First-principles data

Calculations on polar orthorhombic (Pca21) ZrO2 with S on 1.56% of the anion sites (stress-free, Zr32O63S cell) with HSE06 on r2SCAN+rVV10 geometries (remark: not checked against measurements) yield a calculated band-gap energy (counting any defect levels) of 4.49 eV. Calculations on substoichiometric antipolar Pbca ZrO2 missing 3.12% of its oxygen atoms, with the vacancies uncompensated (Zr32O62 cell, energetically most favorable orientation of this phase when held to the polar phase's (001) plane at 0% equibiaxial strain) with HSE06 on r2SCAN+rVV10 geometries (remark: not checked against measurements) yield a calculated band-gap energy (counting any defect levels) of 1.92 eV.